## CuZr6Te2(10-10) surface (space group P-62m), 19.7 Å thick
r²SCAN results
surface energy: 1.37 J/m2

## ZrCu4S4(001) surface (space group I-42m), 5.3 Å thick
GGA-PBEsol results
surface energy: 0.44 J/m2

## CdPb3Te4(11-20) surface (space group R-3m), 6.7 Å thick
r²SCAN results
surface energy: 0.38 J/m2

## NiTiSc(001) surface (space group Pnma), 11.0 Å thick
r²SCAN results
surface energy: 1.91 J/m2

## Al2Ir(10-10) surface (space group P-62m), 12.3 Å thick
HISS results
remark: doubtful: it includes the strain energy of another functional's geometry
surface energy: 2.16 J/m2

## RbKMgH4 (space group I4mm), (100) surface, 10.1 Å film
PBEsol+D3(BJ) results
remark: doubtful: it includes the strain energy of another functional's geometry
surface energy: 0.55 J/m2

## Sc2SbTe (space group R-3m), (11-20) surface, 4.1 Å film
r²SCAN results
surface energy: 0.79 J/m2

## Gd2O2Te (space group I4/mmm), (101) surface, 3.7 Å film
PBEsol+SOC results
surface energy: 0.81 J/m2

## ZnCaGe(11-20) surface (space group P-6m2), 6.3 Å thick
GGA-PBEsol results
surface energy: 1.16 J/m2

## CaZnAs (space group C2/m), (010) surface, 8.4 Å film
r2SCAN+rVV10 results
surface energy: 0.84 J/m2

## ZnBeTe2(110) surface (space group I-42d), 4.1 Å thick
r²SCAN results
surface energy: 0.29 J/m2

## Mg6SSe5(010) surface (space group C2/m), 11.5 Å thick
GAM results
surface energy: 0.51 J/m2